With r²SCAN0, we obtain for the rubidium manganese bismuth chloride RbMnBiCl6 (space group P312) a theoretical band gap of 5.72 eV.